Calculated properties

Q: What does DFT (r2SCAN) give for the orthorhombic Ca7In3O2(001) surface in Cmmm (Ca5O2 termination above Ca2In3)?
A: The vacuum work function is 3.14 eV.

Q: What does DFT (r2SCAN) give for the (101) surface of MgRh3 in Imm2 (ending in MgRh over 2 Rh)?
A: The vacuum work function is 4.14 eV.

Task: estimate the DFT (r2SCAN) result for the (0001) surface of Y10Sn3Sb3 in P-62m (ending in Y3Sb3 over 2 Y).
Answer: vacuum work function 3.42 eV

Task: estimate the DFT (r2SCAN) result for the orthorhombic Nb2CoSi2(001) surface in Immm (Nb termination above CoSi2).
Answer: vacuum work function 2.88 eV